## clean (1̄11) facet of m-ZrO₂, reaction Zr* + GeCl4(g) → [1 Ge in Zr's place]* + ZrCl4(g) at a top Zr atom (originally bonded to 6 O), simulation cell with a 1.33 nm² cross-section parallel to the surface
r²SCAN+rVV10 results
remark: not checked against measurements
calculated reaction energy of the conversion reaction: 2.30 eV